Computed values

According to r²SCAN+D4, Sb8Te9 (R-3m) has a density of 6.32 g cm⁻³, an energy relative to competing phases of -1 meV per atom and a total DOS at the Fermi energy of 0.01 per eV per atom.
Experiment gives SnSr2 (Pnma) a density of 4.29 g/cm³ (NiSiTi type, X-ray diffraction). At the r²SCAN+rVV10 level, SnSr<sub>2</sub> (Pnma, #62) shows a density of 4.33 g cm⁻³, an energy relative to competing phases of -68 meV per atom and an E<sub>coh</sub> of 3.22 eV/atom.